First-principles data

AlCl3 adsorbed on fluorinated β-Ga2O3(010), with 2.9 terminal F and 8.7 bridging F per nm², coverage 0.73 per nm², intact | HSE06-D3//r2SCAN+rVV10 (remark: not checked against measurements; the surface is metastable, as it has a lower form) | adsorption energy relative to ½ Al2Cl6 -1.76 eV
a-Al2O3 slab with 7.2 surface OH per nm², reaction O-H* + GaMe3 → O-GaMe2* + CH4 (GaMe3 = trimethylgallium) at a full inhibitor layer of aniline (bound by aniline + OH* → C6H6N* + H2O; 4.5 per nm²), less one molecule per cell,, 1.11 nm² supercell | r2SCAN+rVV10 (remark: not checked against measurements; one patch of a glass that a learned potential made; the slab has a lower form) | adsorbed-product state energy with respect to the isolated reactants -1.11 eV | reaction energy between isolated reactants and isolated products -0.93 eV
silanol-terminated SiO2 (α-cristobalite, (101) face) with 4.9 single ≡Si–OH sites per nm², F atom (in F4P; bonded to P; F-P 1.60 Å; one of 2 alike) of reacted PF5 (split into F4HOP (with OH from the slab, with no bond to the surface) and F (on Si)), adsorbed at an areal density of 0.61/nm² | PBEsol ΔSCF on r2SCAN+rVV10 geometries (remark: not checked against measurements; other products may be lower) | ΔEB(F 1s) vs. the mean for inequivalent P-bound F in PF5(g) -2.19 eV
pristine anatase TiO2(101), C atom (in C6H18HfN3; bonded to 3 H and N; one of 6 alike) of the adsorbed product of the step Hf(NMe2)4 → Hf(NMe2)3* + NMe2*, adsorbed at an areal density of 0.86/nm² | HSE06 ΔSCF on r2SCAN+rVV10 geometries (remark: not checked against measurements; the product may have lower forms) | C 1s core-level shift with respect to C bound to 3 H and N in gas-phase Hf(NMe2)4 -0.24 eV
clean Ru(0001) surface, (1-ethyl-1,4-cyclohexadiene)(ethylbenzene)ruthenium adsorbed on a full inhibitor layer of acetylacetone (enol) (bound by Hacac → C5H7O2* + ½ H2; 2.5 per nm²), less one molecule per cell,, 1.57 nm² supercell | transition-state theory on rev-vdW-DF2//r2SCAN+rVV10 (remark: not checked against measurements; with estimated vibrations) | Arrhenius activation energy of molecular desorption at 250 °C 0.91 eV | decadic logarithm of the molecular desorption rate constant in s⁻¹ at 150 °C 8.2 | decadic logarithm of the molecular desorption rate constant in s⁻¹ at 250 °C 10.3 | decadic logarithm of the molecular desorption rate constant in s⁻¹ at 350 °C 11.7
bare RuAl(110), surface Ru atom (bonded to 6 Al and 4 Ru, and to C of the adsorbate; 0.1 Å above the adsorbate-free surface's top heavy atom) beside intact adsorbed CO, coverage 1.00 per nm² | r2SCAN ΔSCF on r2SCAN+rVV10 geometries (remark: its lab check passed, but had no case like this; its calibration, in a metal, may not carry over) | Ru 3d5/2 binding energy (referenced to the Fermi level, calibrated to one measured line) 279.25 eV
clean Cu2O(111), ordered monolayer of the thiol C6H6S (R-SH → RS* + H*, R = phenyl, H* on a surface anion), surface density 4.84 molecules per nm², 3 in each cell | optB88-vdW on rev-vdW-DF2 geometries (remark: not checked against measurements; a non-stoichiometric surface may be more stable; the molecules pull a cation off the surface, and may etch it) | monolayer formation energy per molecule from the uncoated substrate and the vapor (negative values favorable) -2.08 eV
wurtzite Ga0.75Sc0.25N with B on 16.7% of the cation sites, stress-free, one quasi-random Ga28Sc12B8N48 cell | LDA (remark: not checked against measurements) | static relative permittivity εr normal to c at constant strain 11.68 | static dielectric constant parallel to c at constant strain, ε∥^S 15.00